hydroxylated monoclinic HfO2(-111), with 2.3 terminal OH and 2.3 bridging OH per nm², surface O atom (bonded to H and Hf, and to Al of the adsorbate; accepting an H bond from O; level with the adsorbate-free surface's top heavy atom) beside intact adsorbed AlMe3, coverage 0.76 per nm² by PBEsol ΔSCF on r²SCAN+rVV10 geometries (remark: its lab check passed, but had no case like this) → O 1s core ionization energy (relative to the vacuum level of the surface with no adsorbate, calibrated using one experimental peak) 537.33 eV, ΔE_B(O 1s) relative to the substrate line 1.99 eV
OH-terminated amorphous SiO2 (4.1 OH nm⁻²), O atom (in a molecule with no bond to the surface; bonded to H and P) of intact adsorbed BuPO3H2, adsorbed at an areal density of 0.69/nm² by PBEsol ΔSCF on r²SCAN+rVV10 geometries (remark: its lab check passed, but had no case like this; one small patch, and a learned potential made the glass; the surface is metastable, as it has a lower form) → O 1s core ionization energy (relative to the vacuum level of the surface with no adsorbate, calibrated using one experimental peak) 539.44 eV, ΔE_B(O 1s) relative to the substrate line 1.28 eV
hydroxylated alpha-phase Al2O3 (0001) with 15.3 × 10¹⁴ bridging OH groups per cm², surface O atom (bonded to H and 2 Al, and to Hf of the adsorbate; donating 2 H bonds to O; level with the adsorbate-free surface's top heavy atom; O-Al 1.88 to 2.03 Å, O-adsorbate Hf 2.20 Å) beside the adsorbed product of the step O-HfCl3* + H2O → O-HfCl2(OH)* + HCl (earlier: HfCl4 binds at O-H and loses Cl as HCl), adsorbed at an areal density of 0.73/nm² by PBEsol ΔSCF on r²SCAN+rVV10 geometries (remark: its lab check passed, but had no case like this; the product may have lower forms) → O 1s core ionization energy (relative to the vacuum level of the surface with no adsorbate, calibrated using one experimental peak) 536.24 eV, ΔE_B(O 1s) relative to the substrate line 1.90 eV